DFT results

According to rMS-RPBEl, LiCu3 in Pmm2 (remark: doubtful: it includes the strain energy of another functional's geometry) has an enthalpy of formation of 0.00 eV per atom.
At the r2SCAN level, Li5AgCu4 in Cmmm (-0.75% uniaxial strain along [100]) (remark: without LO-TO splitting) shows a highest Γ-point phonon frequency of 448 cm-1.
According to HSE12s, 3R-tungsten disulphide ((0001) plane strained biaxially by +1.5%) has a calculated minimum direct energy gap of 1.989 eV. In experiments on unstrained WS2 (3R, R3m), the smallest direct gap is 2.06 eV (77 K, A exciton transition energy, exciton binding not added).
At the HSE06 level, CoNiPt₂ in P4/mmm (remark: doubtful: the run may have ended in a false, metastable or unconverged electronic or spin state) shows a DOS within ~0.2 eV of EF of 0.419 states/eV per atom, a near-EF spin polarization of -55.25 % and a largest atomic spin magnetic moment of 2.425 Bohr magnetons.
At the GFN1-xTB (tight binding) level, TiS3 in Cmcm (-0.75% biaxial strain in the (010) plane) (remark: doubtful: it relaxed to a cell whose proportions differ from the given one's by over 8%; without LO-TO splitting) shows a highest Γ-point phonon frequency of 471 cm-1. Experiment gives unstrained TiS3 (type B, P21/m) a highest zone-centre phonon of 559 cm⁻¹ (Ag diatomic stretching mode, Raman scattering).
According to LDA, PbCd2ZnSe4 in Pm (+2.4% biaxial strain in the (001) plane) (remark: doubtful: the gap is so narrow that the bands may be crossed or inverted) has a calculated band gap Eg of 0.14 eV.
According to PBEsol, barium orthovanadate in R3̄m ((0001) plane strained biaxially by -0.5%) has a minimum optical phonon frequency ω_min at the Γ point (imaginary modes negative) of 32.31 cm-1, a ⟨ε∞⟩ of 4.046, a polarization-averaged long-wavelength refractive index of 2.011 and a linear birefringence (e-ray index minus o-ray index) of 0.012.
According to r2SCAN+D3(BJ), N₄WY₂ in Fddd (lattice parameters set to La₂WN₄ values) has a calculated minimum direct energy gap of 1.665 eV.
At the r2SCAN level, CoAg5 in Cmmm (on the lattice of PtAg5) shows a DOS within ~0.2 eV of EF of 0.294 states/eV per atom, a near-EF spin polarization of -10.07 % and a largest atomic spin magnetic moment of 2.050 Bohr magnetons.
According to PBEsol, Fr2AsCl5 in I4mm has a calculated minimum direct energy gap of 3.305 eV.
At the AM05 level, Al₂As₃Na₆P in Cm (remark: doubtful: it includes the strain energy of another functional's geometry) shows an enthalpy of formation of -0.47 eV per atom.
At the HSE06 level, ZnIn3BiTe4 in P1 shows an enthalpy of formation of -0.40 eV per atom.
At the HSE12 level, Mo₂NbTa₄ in Cmmm (remark: doubtful: differences from other cells or methods may come from unequal k-meshes, smearings or other settings) shows an ω_max(Γ) of the simulation cell of 329.7 cm-1.
According to PBEsol, Ge₃Si₂ in I4₁/amd has a minimum optical phonon frequency ω_min at the Γ point (imaginary modes negative) of 64.54 cm-1.
At the r2SCAN level, Al₂GeS in I4̄2d ((110) plane strained biaxially by -0.5%) (remark: without LO-TO splitting) shows a highest Γ-point phonon frequency of 402 cm-1.
At the HSE06 level, Ag₄Pd₄Pt in I4/mmm (uniaxially strained by +1% along [001]) shows a calculated band gap Eg of 0.00 eV.